Calculated properties

monoclinic InAlTe₂S (No. 8) was studied in PBEsol+D3 (remark: doubtful: it includes the strain energy of another functional's geometry), where its InAlS₃–InAlTe₃ mixing energy (Cmc21 endmembers as reference) equals 50.53 meV atom⁻¹.